Simulation summary

crystal, system, theory, remark, spin-up resistance-area product [fΩ m²], "specific resistance, ↓ spin channel only [fΩ m²]"
Σ = 13 (320)[001] symmetrical tilt grain boundary decorated with ruthenium in face-centred cubic Cu, "on Cu sites, solute coverage 1.45 atoms/nm²", r2SCAN + Landauer transport, this method missed its lab check on pure metals' clean boundaries; what a magnetic solute adds depends strongly on the functional; the functionals differ on the solute's moment; may not be converged, 0.433, 0.745